Relaxed structures from a DFT study of the reaction Ni(CH2CHCH2)2* → Ni(CH2CHCH2)(CH2CHCH)* + H* on Ni/Si-terminated NiSi(111) precovered with 5.2 CH3 per nm²

They can include metastable forms and reference structures, such as a clean host or a free molecule. Learned potentials proposed many of the starting structures, and made any amorphous part.

A slab (C6H18Ni42Si48), relaxed in rev-vdW-DF2 with the first 51 atoms held:
114
Lattice="12.2077 0 0 -3.6401 9.4845 0 0 0 25" pbc="T T F"
Si 10.925 0.632 6
Si 5.643 3.794 6
Si 0.36 6.955 6
Ni 10.224 2.833 6.214
Ni 4.942 5.995 6.214
Ni -0.341 9.156 6.214
Si 5.426 0.475 6.349
Si 0.144 3.637 6.349
Si 7.069 6.798 6.349
Si 1.746 1.488 6.425
Si 8.671 4.65 6.425
Si 3.389 7.811 6.425
Ni 3.874 2.291 6.56
Ni -1.409 5.453 6.56
Ni 5.516 8.614 6.56
Si 8.455 1.331 6.774
Si 3.172 4.492 6.774
Si -2.11 7.654 6.774
Ni 6.365 2.25 7.511
Ni 1.083 5.412 7.511
Ni 8.008 8.573 7.511
Ni -0.119 1.743 7.78
Ni 6.806 4.905 7.78
Ni 1.523 8.066 7.78
Si 9.998 2.662 8.517
Si 4.716 5.824 8.517
Si -0.567 8.985 8.517
Ni 2.372 1.702 8.731
Ni 9.297 4.863 8.731
Ni 4.015 8.025 8.731
Si 6.102 0.357 8.942
Si 4.499 2.505 8.866
Si 0.82 3.518 8.942
Si -0.783 5.667 8.866
Si 7.745 6.68 8.942
Si 6.142 8.828 8.866
Ni 8.229 1.16 9.077
Ni 2.947 4.321 9.077
Ni -2.336 7.483 9.077
Si 0.603 0.2 9.291
Si 7.528 3.361 9.291
Si 2.246 6.522 9.291
Ni 10.721 1.119 10.028
Ni 5.438 4.28 10.028
Ni 0.156 7.441 10.028
Ni 4.236 0.612 10.296
Ni -1.046 3.773 10.296
Ni 5.879 6.934 10.296
Si 2.147 1.531 11.033
Si 9.072 4.692 11.033
Si 3.789 7.854 11.033
Ni 6.717 0.582 11.279
Ni 1.447 3.719 11.28
Ni 8.342 6.908 11.268
Si 5.23 2.397 11.41
Si 3.596 4.53 11.438
Si -0.081 5.535 11.414
Si -1.715 7.623 11.412
Si 6.774 8.728 11.411
Ni 0.4 0.004 11.539
Si 8.859 1.369 11.453
Ni 7.36 3.196 11.596
Ni 2.067 6.33 11.569
Si 6.581 5.393 11.733
Si 1.382 8.515 11.686
Si -0.33 2.209 11.778
Ni -0.744 9.392 12.46
Ni 3.357 2.497 12.776
Ni 9.749 3.099 12.774
Ni -1.944 5.722 12.825
Ni 4.37 6.308 12.757
Ni 4.933 8.933 12.905
Ni 7.515 8.696 13.503
Ni 5.799 2.506 13.641
Ni 0.525 5.606 13.592
Si 8.215 6.473 13.62
Si 1.365 3.437 13.658
Si 4.558 0.694 13.823
Ni 6.419 4.959 13.834
Ni 1.334 7.959 13.807
Si 4.244 4.253 13.943
Si -2.58 9.392 13.865
Ni -0.345 1.785 13.958
Si -0.895 7.475 13.986
Si 9.609 1.125 14.073
Si 7.889 3.159 14.246
Si 7.036 0.585 14.341
Si -1.016 4.097 14.303
Si 5.891 7.239 14.269
Si 2.558 5.968 14.44
C 10.338 1.089 15.875
H 11.402 1.437 15.941
C 7.927 3.682 16.109
H 10.356 0.05 16.223
C 6.922 0.311 16.242
C -1.072 4.37 16.191
C 5.833 7.126 16.176
H 8.498 4.606 16.263
H 6.885 3.866 16.409
H -1.466 5.38 16.386
C 2.538 6.079 16.357
H 5.496 6.129 16.496
H 2.956 8.775 16.48
H 6.172 1.007 16.646
H 9.777 1.715 16.58
H -0.035 4.337 16.557
H 6.854 7.274 16.561
H 5.175 7.881 16.628
H 1.61 6.573 16.68
H 7.877 0.5 16.754
H 8.322 2.899 16.773
H 10.544 3.643 16.756
H 2.546 5.051 16.756
H 3.393 6.614 16.784
